Simulation summary

With transition-state theory on r²SCAN+rVV10 (no better than guessing on published processes), we obtain for the initial uptake of bis(cyclopentadienyl)dimethylhafnium after the inhibitor acetylacetone (enol) (100 Pa; a layer with a one-molecule gap in each cell wherever it stays) on clean W(110) vs. a-Si3N4 bearing 4.3 NH2/nm² and 4.3 NH/nm² (precursor at 10 Pa) (remark: this method missed its lab check on sticking probabilities; first steps on ideal surfaces, not a film's selectivity; one patch of a glass that a learned potential made; the slab has a lower form; this approach missed its lab check on selectivity; uptake on W(110) is rough) a log10 of the relative uptake rate on W(110) versus Si3N4 at 150 °C of 8.1.